Computed values

[PBEsol on HSE06 geometries] rutile SnO2 (P42/mnm), In on Sn's site, charge 0, spin 1/2, about Cs symmetry, nucleus: Sn with 6 O at 2.06 to 2.08 Å, 3.69 Å from the atom with the most spin (remark: the isotropic part lacks core polarization): ¹¹⁹Sn isotropic hyperfine parameter = 24.8 MHz, anisotropic ¹¹⁹Sn hyperfine coupling constant b (A∥ = a + 2b) = -0.25 MHz